DFT results

PBEsol ΔSCF on r2SCAN+rVV10 geometries gives a C atom (in C5MoO5; bonded to O, and to 3 Pt of the surface) of reacted Mo(CO)6 (split into C5MoO5 (on Pt) and CO (on Pt)) on bare Pt(111) (coverage 0.94 per nm²) (remark: not checked against measurements; other products may be lower) a core-level C 1s binding-energy shift (relative to C bonded to O and Mo in gaseous hexacarbonylmolybdenum, after adding the adsorbate-free surface's work function) of -1.65 eV.
PBEsol predicts that Cl at a vacancy of Al near Al on Cu's site in CuAl [C2/m, #12] (replacing one 2a Cu atom, cell with β = 125°) (remark: not checked against measurements) has a formation energy relative to that of off-center Cl on Cu's site, at the 2a Cu site of -0.25 eV.